First-principles data

formula  space group  system  functional  remark  result
trigonal ScCu2InO4  P-3m1  (0001) in-plane biaxial strain of +2%, no out-of-plane cell relaxation  GGA-PBEsol  -  energy relative to the unstrained cell 8.474 meV/atom; mean in-plane stress, positive in tension 4.993 GPa
antifluorite Li2S  Fm-3m  +1% biaxial strain in the (001) plane  WC  -  energy relative to the unstrained cell 0.898 meV/atom; mean in-plane stress, positive in tension 0.901 GPa
trigonal In2GaP3  P3m1  under +2.4% shear between [1-100] and [11-20]  GFN1-xTB (tight binding)  -  energy relative to the unstrained cell 1.387 meV/atom; shear stress 0.755 GPa
orthorhombic Fe2Co3Ni3  Pmmm  (001) plane strained biaxially by +4.5%  SevenNet-0 (machine-learned potential)  -  energy relative to the unstrained cell 17.80 meV/atom; mean in-plane stress, positive in tension 5.169 GPa
InGa5N6  Cm  +4.5% biaxial strain in the (001) plane, other dimensions held  GGA-PBEsol  -  energy relative to the unstrained cell 53.58 meV/atom; mean in-plane stress, positive in tension 15.13 GPa
Pb2SeTe  Pm  -3% biaxial strain in the (010) plane  r²SCAN  doubtful  energy relative to the unstrained cell 15.47 meV/atom
Na4Ag4SeSTe2  I4mm  +1.2% biaxial strain in the (001) plane  r²SCAN  -  energy relative to the unstrained cell 1.133 meV/atom; mean in-plane stress, positive in tension 0.684 GPa
wurtzite SiGe  P63mc  +2.4% biaxial strain in the (11-20) plane  LDA  -  energy relative to the unstrained cell 14.11 meV/atom; mean in-plane stress, positive in tension 4.433 GPa
monoclinic TiPtSi2  Pm  +1% uniaxial deformation along [100]  PET-OMAD-S (machine-learned potential)  -  energy relative to the unstrained cell 0.636 meV/atom; uniaxial stress, positive in tension 1.311 GPa
InGaP2  P3m1  -3% biaxial strain in the (0001) plane  MACE-MPA-0+D3(BJ) (machine-learned potential)  -  energy relative to the unstrained cell 20.49 meV/atom; mean in-plane stress, positive in tension -4.901 GPa
trigonal SrCeO3  P3m1  (0001) plane strained biaxially by +1.6%  PBE+D3  -  energy relative to the unstrained cell 5.184 meV/atom; mean in-plane stress, positive in tension 3.384 GPa
trigonal CdHgZnTe3  P3m1  (0001) plane strained biaxially by -1.2%  GGA-PBEsol  -  energy relative to the unstrained cell 2.302 meV/atom; mean in-plane stress, positive in tension -0.963 GPa
hexagonal ordered W0.5Mo0.5S2  P-6m2  +0.5% uniaxial deformation along [0001]  GFN1-xTB (tight binding)  doubtful: it relaxed to a cell whose proportions differ from the given one's by over 8%  energy relative to the unstrained cell 0.107 meV/atom; uniaxial stress, positive in tension 0.407 GPa
CoPt3Ge4  Pm  +1.5% biaxial strain in the (001) plane  SevenNet-l3i5 (machine-learned potential)  -  energy relative to the unstrained cell 2.795 meV/atom; mean in-plane stress, positive in tension 1.820 GPa
monoclinic Cu2In2SSe3  C2  (100) plane strained biaxially by +3%  LDA  -  energy relative to the unstrained cell 8.076 meV/atom; mean in-plane stress, positive in tension 1.933 GPa
eta2-AlCu  -  uniaxial strain ∥ [001]: +4.5%, transverse dimensions constant  EAM (force field)  -  energy relative to the unstrained cell 17.54 meV/atom; uniaxial stress, positive in tension 9.107 GPa
monoclinic In2Ga3AlSb6  Cm  under +2.4% shear between [010] and [100]  SevenNet-l3i5 (machine-learned potential)  -  energy relative to the unstrained cell 0.942 meV/atom; shear stress 0.393 GPa
orthorhombic ordered Sn0.5Ge0.5O2  Pnc2  (001) plane strained biaxially by -1.5%  r²SCAN  -  energy relative to the unstrained cell 6.491 meV/atom; mean in-plane stress, positive in tension -6.146 GPa
Hf6S10TeSe  -  sheet, +2% biaxial strain in its plane  PET-OMat-S (machine-learned potential)  -  energy relative to the unstrained cell 8.475 meV/atom; mean in-plane stress, positive in tension 1.666 N/m
rhombohedral ordered Ga0.2Al0.8As  R3m  (11-20) plane strained biaxially by +1%  GGA-PBEsol  -  energy relative to the unstrained cell 2.028 meV/atom; mean in-plane stress, positive in tension 1.454 GPa
monoclinic ordered In0.5Ga0.5N  Cm  -0.5% uniaxial deformation along [010]  GGA-PBEsol  -  energy relative to the unstrained cell 0.232 meV/atom; uniaxial stress, positive in tension -1.000 GPa
PbCl2-type BaI2  -  (001) plane strained biaxially by +4.5%  GGA-PBE  -  energy relative to the unstrained cell 13.63 meV/atom; mean in-plane stress, positive in tension 1.022 GPa
tetragonal HfZr2NbO8  P-4m2  (001) in-plane biaxial strain of +1.5%, no out-of-plane cell relaxation  GGA-PBE  -  energy relative to the unstrained cell 8.339 meV/atom; mean in-plane stress, positive in tension 8.104 GPa
Mg2SnGeO6  R3  -2% biaxial strain in the (11-20) plane  PBE+D3(BJ)  -  energy relative to the unstrained cell 8.373 meV/atom; mean in-plane stress, positive in tension -6.580 GPa